Calculated properties

Q: What does HSE03 give for niobium(IV) sulfide (NbS₂) in P-6m2 (at 4 GPa)?
A: The computed band gap is 0.00 eV.
As measured, NbS2 (2H, P63/mmc) at ambient pressure has a band gap of 0 eV (a metal, no gap).

Q: What does PBEsol give for Cs2RuCl5Br in I4mm (+1.5% uniaxial strain along [100], other dimensions held)?
A: The computed band gap is 0.00 eV.

Task: estimate the LDA result for CsCl-type TiRu ([111] axis strained uniaxially by -1.5%).
Answer: computed band gap 0.00 eV
Experimentally, unstrained TiRu (B2, Pm-3m) has a band gap of 0 eV (a metal, no gap).

Q: What does LDA give for LiF₂H in R-3m?
A: The computed band gap is 7.90 eV.

Q: What does r²SCAN+D3(BJ) give for Nb4Mo2Si3Ge in Immm?
A: The computed band gap is 0.00 eV.

Task: estimate the r2SCAN result for CaMgO₄ in P2₁/c (P-1-ordered, unlike-pair fraction 67%).
Answer: computed band gap 4.03 eV

Task: estimate the PBEsol result for Sm₂CN₂O₂ in P-3m1.
Answer: computed band gap 0.00 eV

Task: estimate the LDA (VWN) result for Ba₂MgF₆ in I4/mmm.
Answer: computed band gap 6.80 eV

Q: What does PBEsol give for hexagonal yttrium sesquioxide in P-3m1 ([11-20] axis strained uniaxially by -3%)?
A: The computed band gap is 4.18 eV.
In the lab, unstrained Y2O3 (Ia-3) shows a band gap of 5.8 eV.

Task: estimate the rev-vdW-DF2 result for Zr₂WSi₂ in P4/mbm ((001) biaxial strain, ε = +0.8%).
Answer: computed band gap 0.00 eV

Task: estimate the HSE06 result for BaFe₄O₇ in P6₃/m ([1-100] axis strained uniaxially by +0.75%) (remark: not the ground state).
Answer: computed band gap 2.47 eV

Task: estimate the PBEsol result for BaCeCo₂O₆ in P4/mmm (at 4 GPa).
Answer: computed band gap 0.00 eV

Task: estimate the HSE06 result for HgMg₇S₆Se₂ in P3m1.
Answer: computed band gap 2.39 eV

Task: estimate the OFR2 result for MnPt₂Sn in Fm-3m.
Answer: computed band gap 0.00 eV

Q: What does LDA give for Pd₃P₂O₈ in P-1?
A: The computed band gap is 0.58 eV.

Task: estimate the BEEF-vdW result for MnRh₂Cd₄ in P4/mmm.
Answer: computed band gap 0.00 eV

Task: estimate the HSE06 result for NbCo2B4 in Immm.
Answer: computed band gap 0.00 eV

Task: estimate the HSE06 result for AgYTe₂ in I-42d.
Answer: computed band gap 2.44 eV

Q: What does vdW-DF2 give for Ag2InSbSe4 in Ama2?
A: The computed band gap is 0.88 eV.

Task: estimate the HSE06 result for LiSc₂BiO₆ in R3 (R3-ordered, unlike-pair fraction 75%).
Answer: computed band gap 3.93 eV

Task: estimate the r²SCAN+D3(BJ) result for C3H6Cl6Si3 in P-1 (at 1 GPa).
Answer: computed band gap 5.72 eV

Q: What does MS-PBEl give for cubic perovskite LaCuO₃?
A: The computed band gap is 0.00 eV.

Q: What does PBEsol+SOC give for CeCu₂Pb₂ in I4/mmm?
A: The computed band gap is 0.00 eV.

Q: What does PBEsol+D3(BJ) give for ZnHgSeTe in P3m1?
A: The computed band gap is 0.00 eV.

Task: estimate the rev-vdW-DF2 result for Li₂Se₂AsPS₂ in Pm.
Answer: computed band gap 0.00 eV

Task: estimate the MS-PBEl result for V₂CoSn in Immm (fixed V₂CoGa cell).
Answer: computed band gap 0.00 eV

Q: What does HSE12s give for NbMn8Co3 in P3m1 (remark: doubtful: the cell isn't fully relaxed)?
A: The computed band gap is 0.00 eV.

Q: What does rev-vdW-DF2 give for Al₂TeSe in P3m1?
A: The computed band gap is 0.98 eV.

Q: What does GW (G0W0 from HSE06) give for W2MoSe6 in P-6m2?
A: The computed band gap is 1.59 eV.

Task: estimate the HSE06 result for Li3NbS2Se2 in Cmm2 (+1.6% biaxial strain in the (100) plane, other dimensions held).
Answer: computed band gap 3.45 eV

Q: What does r²SCAN+SOC give for Y₃Zn₂Ga in P-3m1 ((0001) biaxial strain, ε = +0.8%)?
A: The computed band gap is 0.00 eV.

Task: estimate the LDA result for TiMo4 in I4/m.
Answer: computed band gap 0.00 eV